DFT results

1. ferroelectric lithium metatantalate (R3c, rhombohedral), silver replacing tantalum (Ag(Ta)), 1 of 14 replaced: revM11 theoretical gap between filled and empty levels 8.003 eV
2. Zr2NiCu (P21/m), (001) surface, 11.9 Å film: vdW-DF-C09 (remark: doubtful: it includes the strain energy of another functional's geometry) surface energy 2.54 J/m2
3. Au4In3SnSb4 (Cm), Ag substituting for In (next to 4 Au, 3 Sb and 3 Sn), 1 in 9: PET-OMat-S (machine-learned potential) substitution energy 0.02 eV
4. rhombohedral La₂Rh₃Ge (R3̄m, rhombohedral), neutral vacant rhodium site (Va(Rh)), 24-atom host supercell, chemical potentials taken from the elemental phases: r²SCAN defect formation energy 1.90 eV